crystal  symmetry  system  method  remark  result  measured
zincblende ZnTe  -  (110) slab, 13.1 Å thick film  MACE-MPA-0+D3(BJ) (machine-learned potential)  -  surface energy σ 0.4 J/m^2  surface energy 0.56 J/m² ((110) face, fracture energy, fracture experiments)
NbSbO5  Cmc21  -  HSE06@PBE  -  calculated band gap 4.2 eV  -
Cd2AsBr  P3m1  (11-20) slab, 4.2 Å thick film  MACE-MPA-0 (machine-learned potential)  -  surface energy σ 0.2 J/m^2  -
LuF3  P-3c1  point defect Va_F^0 (next to 6 F and 3 Lu), 24 atoms per supercell  revPBE+D3(BJ)  -  net magnetic moment of the simulation cell (spin only) 1 μ_B; maximum local spin moment 0.257 μ_B  -
ordered SrHf0.5Zr0.5O3  I4/m  -  WC  doubtful: it includes the strain energy of another functional's geometry  alloy formation enthalpy from the I4/mcm parent compounds SrZrO3 and SrHfO3 -0.109 meV/atom  -
SnCdO2  -  2D sheet  GGA-PBEsol  doubtful  electron affinity χ 3.5 eV  -
MgZnSe2  P3m1  (11-20) surface, 6.2 Å film  PW91  doubtful: it includes the strain energy of another functional's geometry  surface energy σ 0.4 J/m^2  -
NaAlSi  P4/nmm  point defect Ga_Si, 1 out of 8  GGA-PBEsol  -  D(E) averaged from about 0.4 eV below to about 0.4 eV above EF 0.192 states/eV per atom  -
rhombohedral rubidium lutetium selenide RbLuSe₂  R3̄m  K-on-Rb substitution, 1 in 7  HSEsol  -  calculated largest eigenvalue gap in the neighborhood of the Fermi level 2.891 eV; calculated E_gap (HOMO-LUMO) 2.891 eV  -
Zr2CN  P4/mmm  -  GGA-PBE  -  D(E) averaged from about 0.4 eV below to about 0.4 eV above EF 0.253 states/eV per atom; alloy formation enthalpy from the Fm-3m parent compounds ZrN and ZrC -46.35 meV/atom  -
CoSbS  P2_13  (001) slab, 8.8 Å thick film  GGA-PBE  -  average nearest-neighbor distance 2.297 Å; height difference between the highest and lowest nuclei in the film 7.373 Å; minimum atomic pair distance r_min 2.170 Å  -
RuFe2Ni  P4/mmm  (110) slab, 6.3 Å thick film  LDA (VWN)  doubtful: it includes the strain energy of another functional's geometry  surface energy σ 2.7 J/m^2  -
Ge  P-3m1  Si substituting for Ge, under -2% of biaxial strain in the (0001) plane, 1 in 36  PET-OMat-S (machine-learned potential)  -  substitutional energy 0.0 eV  -
Ta2NbN3  -  (10-10) thin film, film thickness ~14 Å, plane indexed on the ordered lattice, P replacing the outermost N atoms  GGA-PBEsol  -  D(E) averaged from about 0.2 eV below to about 0.2 eV above EF 0.351 states/eV per atom  -
Mg3Hg3Se5S  Cm  -  AM05  -  average electron effective mass 0.06 m0  -
WC-type MoP  -  (11-20) slab, 4.8 Å thick film  WC  -  work function 4.8 eV  -